Formula	Symmetry	Functional	Magnon bandwidth by linear response [meV]
BaReO3	P63/mmc, hexagonal	r2SCAN linear response	373